Calculations on the rhombohedral AgCo$_{2}$Ir (11$\bar{2}$0) surface (No. 166) (6.6 Å thin film) with GGA-PBEsol yield a work function of 4.5 eV.
With HSE12s, we obtain for the tetragonal AlSiSrZn$_{2}$ (100) surface (No. 107) (4.2 Å thin film) a density of states within about 0.2 eV of the Fermi level of 0.409 states/eV per atom.
Calculations on orthorhombic C$_{2}$N$_{2}$NbTi$_{3}$ (No. 65) with vdW-DF3-opt1 yield a density of states within about 0.4 eV of the Fermi level of 0.366 states/eV per atom.
Calculations on the orthorhombic B$_{2}$C$_{2}$Mg (001) surface (No. 58) (9.7 Å thin film) with mBEEF (remark: doubtful: it includes the strain energy of another functional's geometry) yield a surface energy of 2.6 J/m2.